{"compound": "Pt2CsSe3", "space_group": "R-3m, rhombohedral", "method": "r²SCAN", "electronic permittivity by r2SCAN": 8.37}
{"compound": "VO", "space_group": "Pmmn", "method": "r2SCAN+U+rVV10", "density [g/cm³]": 5.61, "energy above competing phases [meV/atom]": -12, "measured": "VO (cubic, defect NaCl type, Fm-3m): density 5.76 g/cm³"}
{"compound": "Au2AsP2", "space_group": "C2/m", "system": "(010) surface", "method": "r²SCAN", "remark": "on (010), with the saddle 0.15 eV below the gas", "barrier to splitting gaseous NH3 in r2SCAN [eV]": 0.00}
{"compound": "InTlS2-III", "method": "r2SCAN+rVV10", "shear modulus [GPa]": 27, "Young's modulus [GPa]": 70}
{"compound": "Sr11GeV24O72", "space_group": "Pm, monoclinic", "method": "HSE06", "theoretical band gap with spin-orbit coupling [eV]": 2.81}
{"compound": "Sc2GeTe4", "space_group": "C2/m", "method": "HSE06", "theoretical least direct gap [eV]": 1.56, "theoretical band gap with spin-orbit coupling [eV]": 1.22, "density [g/cm³]": 5.36, "energy above competing phases [meV/atom]": 43}
{"compound": "Al2SrTe4", "space_group": "P4/nbm, tetragonal", "method": "r²SCAN", "theoretical band gap [eV]": 1.89}
{"compound": "Ta3TiN6", "space_group": "P21/m, monoclinic", "method": "r²SCAN", "formation energy [eV per atom]": -1.25}
{"compound": "CoTcZr2", "space_group": "Fm-3m, cubic", "method": "r²SCAN", "volume [Å³ per atom]": 17.1}
{"compound": "ordered CdTe0.25S0.75", "space_group": "R3m, rhombohedral", "system": "neutral Cd vacancy defect", "method": "r2SCAN+rVV10", "remark": "unsure", "change of the net moment by a vacancy [μB]": 0.00}
{"compound": "V2Rh5Ge", "space_group": "Pbam", "method": "r²SCAN", "net magnetic moment [μB per atom]": 0.00}
{"compound": "NdLi3P2", "space_group": "P-3m1, trigonal", "method": "HSE06", "remark": "4f moments left out", "net magnetic moment [μB per atom]": 0.00}
{"compound": "LaSbS3(021) surface", "space_group": "P21/c, monoclinic", "method": "r²SCAN", "surface energy [J/m²]": 0.34}
{"compound": "AgV2O6", "space_group": "P-1", "method": "r2SCAN+U", "largest atomic moment [μB]": 0.37, "magnetisation [T]": 0.00, "lead of parallel spins over the best other order [meV per magnetic atom]": -47}
{"compound": "Cu2MgSiSe3S", "space_group": "Cm", "method": "r²SCAN", "net magnetic moment [μB per atom]": 0.00}
{"compound": "SrLaAgS3", "space_group": "C2/m", "system": "(100) surface", "method": "r²SCAN", "ionization potential [eV]": 4.66}
{"compound": "SnAl8O14", "space_group": "Pmc21, orthorhombic", "method": "r²SCAN", "theoretical band gap [eV]": 1.65}
{"compound": "Mo3Se3Br", "space_group": "R-3, rhombohedral", "method": "r²SCAN", "density [g/cm³]": 6.30, "energy above competing phases [meV/atom]": 3, "cohesive energy [eV/atom]": 4.35, "states at Fermi level [per eV per atom]": 0.28}
{"compound": "SrSbF5", "space_group": "Pbcm, orthorhombic", "method": "an estimate of Ce³⁺'s light (r2SCAN+U ΔSCF and a learned potential's force constants, scaled to measurement)", "estimated energy of Ce³⁺'s 5d-4f emission [eV]": 4.37}
{"compound": "Ca3SnV4P8O32", "space_group": "Cm, monoclinic", "method": "r2SCAN+U", "density [g/cm³]": 3.42, "energy above competing phases [meV/atom]": 40}
{"compound": "Zr5O2N", "space_group": "C2/c, monoclinic", "method": "r²SCAN", "formation energy [eV per atom]": -1.94}
{"compound": "Sc4PS2", "space_group": "Cmcm, orthorhombic", "method": "r2SCAN+rVV10", "bulk modulus [GPa]": 103}
{"compound": "ordered AgAlSe0.5S1.5", "space_group": "C2, monoclinic", "method": "DD-r2SCANH with spin-orbit coupling", "theoretical band gap [eV]": 3.50}
{"compound": "orthorhombic Mo3Y2O12(100) surface", "space_group": "Pbcn, orthorhombic", "method": "r²SCAN", "ionization potential [eV]": 8.22}